r2SCAN run on rhombohedral MgZr₃Co₄ (R-3m, #166) finished: Zr 4d projected DOS at the Fermi level (states/eV per Zr atom) = 0.43, Co 3d projected DOS at the Fermi level (states/eV per Co atom) = 0.19